First-principles data

[BEEF-vdW] Co₂PdSi₂ in No. 156: magnetic moment = 0.24 μB/atom
[AM05] Sc₂CrMnCSi₂ in No. 8, ordered Cm structure with 100% unlike-atom pairs: magnetic moment = 0.07 μB/atom